Computed values

We ran r²SCAN on LaPdZn3 (Cmcm, no. 63) and found that its bare conduction-electron plasma energy E_p is 3.61 eV, its lowest principal unscreened plasma frequency is 2.82 eV, its energy of the lowest-lying plasmon is 11.08 eV, its plasmonic quality factor −ε_1/ε_2 at 633 nm is 0.55, its opaque-surface solar absorptance α_sol is 33 % and its luminous transmittance T_lum for a 10 nm thin film is 27 %.
We ran r²SCAN on ZrNi2Ga4 (Pnma, no. 62) and found that its 4d-projected local density of states at the Fermi level per eV per zirconium atom is 0.87, its 3d-projected local density of states at the Fermi level per eV per nickel atom is 0.36, its 4s-projected local density of states at the Fermi level per eV per gallium atom is 0.035 and its 4p-projected local density of states at the Fermi level per eV per gallium atom is 0.24.
We ran r2SCAN+rVV10 on Co3IrTe8 (C2/m, no. 12) and found that its volume-normalised absorption cross-section of a small spherical particle in water over 400–700 nm is 18 μm²/μm³ and its volume-normalised absorption cross-section of a small spherical particle in water over 700–1350 nm is 6.5 μm²/μm³.
When Cs6MoP4 (P63mc, no. 186) is calculated with r2SCAN+rVV10, the ΔH_f is -0.57 eV/atom.
We ran r²SCAN on AgPdSnS4 (Imma, no. 74) and found that its cell volume per atom is 20.8 Å³/atom.
We ran r²SCAN on HfTi4Ru5 (P4/mmm, no. 123) and found that its mean Bader atomic volume of hafnium is 12.4 Å³, its mean Bader atomic volume of titanium is 9.2 Å³ and its mean Bader atomic volume of ruthenium is 20.0 Å³.
We ran r2SCAN+U shifted to the HSE06 gap on NiRhF4 (P-1) and found that its n(589 nm) at 39° from the b axis is 1.77, its refractive index at 589 nm in a direction 45° from the a axis is 1.81 and its principal refractive index at 589 nm (axis inclined 43° to c) is 2.22.
When Mg6Pd10Cu (P-31m, no. 162) is calculated with r²SCAN, the Drude plasma frequency is 4.81 eV, the root mean square (RMS) electron velocity on the Fermi surface is 6.62 ×10⁵ m/s, the ρ_0 × λ is 15.7 ×10⁻¹⁶ Ω m², the ħω_p,min is 4.48 eV, the largest principal value of ω_p is 4.96 eV and the ρλ product along the best axis is 15.2 ×10⁻¹⁶ Ω m².
When elpasolite-type (NH4)2NaGaF6 is calculated with r²SCAN, the splitting of the top two valence bands is 0.00 eV.
When Ru2WAl (P4/mmm, no. 123) is calculated with r²SCAN, the volume-normalised absorption cross-section of a small spherical particle in water over 400–700 nm is 9.4 μm²/μm³ and the volume-normalised absorption cross-section of a small spherical particle in water over 700–1350 nm is 4.3 μm²/μm³.
We ran r²SCAN on ZnTi2Se4 (Fd-3m, no. 227) and found that its V_zz(Zn) is 0.00 ×10²¹ V/m², its V_zz(Ti) is -3.45 ×10²¹ V/m², its asymmetry parameter of the electric field gradient at Ti is 0.00, its magnitude of the Ti quadrupole coupling constant is 20.6 MHz, its position of the highest-frequency peak in the titanium NQR spectrum is 4.41 MHz and its V_zz(Se) is 6.82 ×10²¹ V/m².
When Li3Tb3ZrS8 (R-3m) is calculated with HSE (remark: 4f levels left out), the calculated min. direct gap is 2.44 eV.
When HgIn4SnS8 (R3m, no. 160) is calculated with r²SCAN, the worst-axis resistivity scaling figure of merit ρ_0 × λ is 67.2 ×10⁻¹⁶ Ω m².
We ran r2SCAN+U+rVV10 on TlCdFe2Cl8 (P1, no. 1) and found that its 6s orbital population per Tl atom (occupied states) is 2.0, its band center ε_6s − E_VBM of occupied Tl states is -3.57 eV, its 6p orbital population per Tl atom (occupied states) is 0.7, its 4d orbital population per Cd atom (occupied states) is 10, its band center ε_4d − E_VBM of occupied Cd states is -7.95 eV and its 3d orbital population per Fe atom (occupied states) is 6.0.
We ran r²SCAN on the 119Sn Mössbauer spectrum of YPtSn2 (Cmcm, no. 63) and found that its average Mössbauer isomer shift (IS) referenced to CaSnO3 or SnO2 is 1.67 mm/s.
We ran HSE on charge-disproportionated calcium ferrate(IV) and found that its calculated E_g is 0.17 eV.
When Zr2TiV (Fm-3m, no. 225) is calculated with r²SCAN, the 4d-projected local density of states at the Fermi level per eV per zirconium atom is 0.46, the 3d-projected local density of states at the Fermi level per eV per titanium atom is 0.79 and the 3d-projected local density of states at the Fermi level per eV per vanadium atom is 0.32.
When Cs3Na2YF9 (P-3m1, no. 164) is calculated with HSE, the largest magnitude of the magnetisation integrated over one F-centred atomic sphere is 0.34 Bohr magnetons.
When Ca2NiSi (R3m, no. 160) is calculated with r2SCAN+rVV10, the width of the energy range where the principal components of Re ε differ in sign is 0.21 eV and the average interband ε₂ between 800 and 2500 nm is 24.
When ScRhPtAl (F-43m, no. 216) is calculated with r²SCAN, the ΔH_f is -1.15 eV/atom.
We ran r²SCAN on La4Ni2Pd (Cc) and found that its DOS(E_F) is 0.78 per eV per atom.
We ran r²SCAN on La3Zr (I4/mmm, no. 139) and found that its shortest La–La distance is 3.55 Å and its La–Zr nearest-neighbor distance is 3.55 Å.
When Rb2CrTe3O12 (R-3m, no. 166) is calculated with r²SCAN, the magnitude of the Cr quadrupole coupling constant is 26.0 MHz, the position of the highest-frequency peak in the chromium NQR spectrum is 14.1 MHz, the V_zz(Te) is -22.0 ×10²¹ V/m² and the asymmetry parameter of the electric field gradient at Te is 0.12.
When YPd2Sn2 (P4/nmm, no. 129) is calculated with r²SCAN, the Im ε_inter at ħω = 0.5 eV is 30, the Im ε_inter at ħω = 0.75 eV is 27, the Im ε_inter at ħω = 1 eV is 26, the Im ε_inter at ħω = 1.25 eV is 19, the Im ε_inter at ħω = 1.5 eV is 18 and the Im ε_inter at ħω = 2 eV is 10.